Simulation summary

| Formula | Space group | Case | observed | Method | Remark | Result |
|---|---|---|---|---|---|---|
| tetragonal SrMoO4(001)/cubic Si(100) heterostructure | - | - | - | r2SCAN+rVV10 with HSE06 band edges | - | valence band discontinuity ΔE_v (positive if higher in SrMoO4) -3.63 eV; conduction band discontinuity ΔE_c (positive if higher in SrMoO4) 0.439 eV |
| A-type sesquioxide-structured La2O3(0001)/Ni(111) interface | - | - | - | r2SCAN+rVV10 | - | interfacial spacing d 1.70 angstrom |
| monoclinic N6Y5Zr | C2/m, No. 12 | partner: Cu(001) | - | r2SCAN+rVV10 | - | adhesion energy per unit area on Cu(001) calculated with r2SCAN+rVV10 1.94 J/m² |
| cubic CoSi2(110)/hexagonal TaSi2(10-10) | - | - | - | r2SCAN+rVV10 | - | separation work 3.35 J/m²; d_min (film–substrate) 2.33 angstrom; work function difference (CoSi2 minus TaSi2) 1.15 eV |
| CdTe/Hg0.5Mg0.5S0.25Te0.75 heterojunction (substrate: CdTe(001)) | - | - | - | HSE06 with spin–orbit coupling | - | conduction band discontinuity ΔE_c (positive if higher in Hg0.5Mg0.5S0.25Te0.75) -0.365 eV; valence band discontinuity ΔE_v (positive if higher in CdTe) 0.126 eV; computed band gap E_g of CdTe 1.27 eV; computed band gap E_g of Hg0.5Mg0.5S0.25Te0.75 1.03 eV |
| cubic LaZn(110)/monoclinic Nb6C5(11-1) | - | - | - | r2SCAN+rVV10 | - | separation work 3.23 J/m²; d_min (film–substrate) 2.03 angstrom; work function difference (LaZn minus Nb6C5) -1.25 eV |
| orthorhombic SrSn(010)/α-W(110) | - | - | - | r2SCAN+rVV10 | - | separation work 1.83 J/m²; d_min (film–substrate) 2.79 angstrom; work function difference (SrSn minus W) -2.88 eV |
| tetragonal Sb2ScZr3 | I4mm, No. 107 | - | - | r2SCAN+rVV10 | - | work of adhesion W_ad on MgO(001) (r2SCAN+rVV10) 0.96 J/m²; r2SCAN+rVV10 wetting ratio with MgO(001) 0.37 |
| rhombohedral BiAlO3(11-20)/antiperovskite Na3OCl(110), fit 2 | - | - | - | r2SCAN+rVV10 | - | separation work 1.29 J/m²; d_min (film–substrate) 2.07 angstrom; interface dipole potential 2.02 eV |
| rhombohedral LiRhO2(0001)/cubic AgCl(110) | - | - | - | r2SCAN+rVV10 | - | separation work 0.993 J/m²; d_min (film–substrate) 2.15 angstrom; interface dipole potential -2.60 eV |
| Pmc21 ScAlN2(010) [wurtzite (10-10)] on R-3 Ba2BiSbO6(11-20) | - | - | - | r2SCAN+rVV10 | - | separation work 1.98 J/m²; d_min (film–substrate) 2.03 angstrom; interface dipole potential -0.938 eV |
| Tl(0001) on AlF3(11−20) (rhombohedral trifluoride structure) | - | - | - | r2SCAN+rVV10 with HSE06 band edges | - | E_c − E_F at the interface 0.751 eV |
| KTaO3/KTa0.5Sb0.5O3 heterojunction (substrate: GdScO3(001)) | - | - | - | a dielectric-dependent hybrid with spin–orbit coupling | - | valence band discontinuity ΔE_v (positive if higher in KTaO3) 0.342 eV; computed band gap E_g of KTaO3 3.80 eV; computed band gap E_g of KTa0.5Sb0.5O3 5.16 eV |
| pyrite CoS2(100)/tetragonal Cu2CdSnS4(001) | - | - | - | r2SCAN+rVV10 | this method failed a lab check: work of separation | separation work 0.639 J/m² |
| fcc Pt(110)/tetragonal InGaP2(100) [zincblende (110)] contact | - | - | - | r2SCAN+rVV10 with HSE06 band edges | this method failed a lab check: a barrier's change between two metals on one substrate | E_c − E_F at the interface 0.957 eV; E_F − E_v at the interface 0.824 eV |
| cubic copper(3 2 1) surface | Im-3m, No. 229 | - | Cu (Fm-3m): mean surface energy 1.6 J/m² (just below melting point, approximate) | DFT-r2SCAN | - | surface energy per unit area 1.70 J/m² |
| rhombohedral Ca3Lu4O9 | R32, No. 155 | - | - | DFT-r2SCAN | - | lattice mismatch strain on Si(111) (best symmetry-preserving match) 16.8 %; MCIA on the silicon (111) substrate for mismatch up to 2% 116 Å²; misfit strain for the best simple symmetry-preserving match to Si(111) 16.8 %; strain ε at the optimal simple lattice match with Si(111) 16.8 % |
| Ti2CN | R-3m | - | - | DFT-r2SCAN | - | average volume per atom 9.8 Å³ per atom |
| Sn(100) on TiO2(101) (anatase structure) | - | - | - | r2SCAN+rVV10 | this method failed a lab check: a work of adhesion's change between two substrates | ideal work of separation (W_sep) 0.440 J/m²; interfacial work of adhesion (bounded above by 2γ of the metal) 0.442 J/m²; wetting angle 105 deg |
| CrCu on amorphous ZrO2 | - | - | - | r2SCAN with HSE06 band edges | a learned potential made the glass; doubtful | E_F − E_v at the interface 3.86 eV |
| Fm-3m LaMg3(100) on P63/mmc Mg(10-10) | - | - | - | r2SCAN+rVV10 | - | separation work 1.55 J/m²; d_min (film–substrate) 2.88 angstrom; work function difference (LaMg3 minus Mg) -0.446 eV |
| Ta-terminated ε-Fe2N-structured Ta2N(10−11)/Li(110) interface | - | - | - | r2SCAN+rVV10 | - | ideal work of separation (W_sep) 2.45 J/m²; interfacial work of adhesion (bounded above by 2γ of the metal) 1.10 J/m²; wetting angle 0 deg; interfacial spacing d 1.41 angstrom |
| hexagonal Na3As(0001)/trigonal CaZn2As2(0001), fit 2 | - | - | - | r2SCAN+rVV10 | - | separation work 0.752 J/m²; d_min (film–substrate) 2.45 angstrom; interface dipole potential -2.29 eV |
| trigonal Rb2PtC2(10-10)/trigonal ZrS2(0001) | - | - | - | r2SCAN+rVV10 | - | separation work 0.474 J/m²; d_min (film–substrate) 3.16 angstrom; interface dipole potential -3.42 eV |